Zr at the Σ7 (0001) twist grain boundary in hcp Ru, most stable site, one solute atom per 1.33 nm²
functional: r2SCAN
shortest Zr–Ru interatomic distance involving the solute: 2.63 angstrom
Bader charge on the Zr solute atom: 1.58 e
Voronoi cell volume of the Zr solute: 15.1 Å^3